Simulation summary

| Compound | Space group | Functional | Remark | Highest-frequency Γ mode without LO–TO splitting [cm-1] |
|---|---|---|---|---|
| NiW | Pm-3m | PET-OMat-S (machine-learned potential) | without LO-TO splitting | 46 |
| YGa3 | Pm-3m | r2SCAN | without LO-TO splitting | 212 |
| MoCu8 | I4/mmm, No. 139 | SevenNet-0 (machine-learned potential) | without LO-TO splitting | 245 |
| CoPd2Cu4 | R3m, No. 160 | EAM (force field) | without LO-TO splitting | 268 |